We ran hybrid DFT (HSE06) on intermetallic MgNbPt<sub>2</sub> (space group Cmmm, #65) and found that its theoretical band gap is 0.00 eV. We ran hybrid DFT (HSE06) on Mo2SnP (space group Pmn21) and found that its theoretical band gap is 0.00 eV. We ran hybrid DFT (HSE06) on potassium sodium lead bromide (KNaPb<sub>2</sub>Br<sub>6</sub>) (space group R3, #146) and found that its theoretical band gap is 3.48 eV. We ran DFT (PBEsol) on Hf2PbSiO8 (space group Cmm2) and found that its theoretical band gap is 1.26 eV. When magnesium mercury sulfide (Mg<sub>3</sub>HgS<sub>4</sub>) (space group Cmmm, #65) is calculated with HSEsol, the theoretical band gap is 1.05 eV. When Ca<sub>2</sub>PI (space group R-3m, #166) is calculated with DFT (PBEsol), the theoretical band gap is 1.48 eV. When GeSc2Se4 (space group R3m) is calculated with r2SCAN+rVV10, the theoretical band gap is 0.18 eV. When RuNiP (space group F-43m) is calculated with hybrid DFT (HSE06), the theoretical band gap is 0.00 eV. When actinium gallium fluoride (AcGaF<sub>6</sub>) (space group R-3m, #166) (pressurized to 12 GPa) is calculated with hybrid DFT (HSE06), the theoretical band gap is 9.20 eV. Measurements on Hf2Ga (C16 (Al2Cu type), I4/mcm) find a band gap of 0 eV (a metal, no gap). When intermetallic Hf<sub>2</sub>Ga (space group I4/mmm, #139) is calculated with N12, the theoretical band gap is 0.00 eV. When cobalt hafnium tantalum silicide (Co<sub>4</sub>HfTaSi<sub>4</sub>) (space group Cmmm, #65) is calculated with DFT (PBEsol), the theoretical band gap is 0.00 eV. We ran HISS on MgHfIrRh (space group F-43m) and found that its theoretical band gap is 0.00 eV. When manganese gallium nitride (space group #115) (on the lattice of Mn3AgN) is calculated with hybrid DFT (HSE06), the theoretical band gap is 0.00 eV. We ran evGW0@r2SCAN on SrGeSeO<sub>6</sub> (space group P312, #149) (using the SrGeTeO<sub>6</sub> cell parameters) and found that its theoretical band gap is 5.03 eV. When CsScSe2 (space group R3m) is calculated with hybrid DFT (HSE06), the theoretical band gap is 2.36 eV. We ran hybrid DFT (HSE06) on Pb2Si3C3 (space group Pm) and found that its theoretical band gap is 0.00 eV. We ran r2SCAN+SOC on In<sub>3</sub>BP<sub>3</sub>Sb (space group Amm2, #38) and found that its theoretical band gap is 0.50 eV. When Ga<sub>3</sub>AlBAs<sub>5</sub> (space group Imm2, #44) is calculated with DFT (PBEsol), the theoretical band gap is 0.49 eV. When intermetallic Sr<sub>8</sub>Pt<sub>2</sub>PdAu (space group P-1, #2) is calculated with hybrid DFT (HSE06), the theoretical band gap is 0.00 eV. We ran DFT (r2SCAN) on PtCuSbS2 (space group Cmc21) and found that its theoretical band gap is 0.00 eV. When aluminum bismuth selenide (AlBiSe) (space group P2<sub>1</sub>/m, #11) is calculated with MN12-SX, the theoretical band gap is 1.00 eV. We ran HISS on lanthanum manganese silicide (LaMn<sub>2</sub>Si<sub>2</sub>) (space group I4/mmm, #139) and found that its theoretical band gap is 0.00 eV. We ran DFT (PBEsol) on Cd<sub>3</sub>PI<sub>3</sub> (space group Pm, #6) and found that its theoretical band gap is 1.35 eV. When MgCdZn2Se4 (space group P3m1) is calculated with hybrid DFT (HSE06), the theoretical band gap is 2.05 eV.